Formula  Space group  Method  Result
ordered CoSe0.75S1.25  R3, No. 146  r2SCAN+rVV10  ΔHf -0.43 eV/atom
Nb2Rh2GaSb  I-42d  r2SCAN  calculated density 8.68 g/cm3; formation energy with respect to competing phases 3 meV/atom; cohesive energy Ec 5.47 eV/atom
rubidium arsenide  P63/m, No. 176  r2SCAN  calculated density 2.71 g/cm3; formation energy with respect to competing phases 18 meV/atom; cohesive energy Ec 1.66 eV/atom; DOS at the Fermi level 0.19 per eV per atom
Cu9O8  P-1  r2SCAN  net spin moment 0.00 Bohr magnetons per atom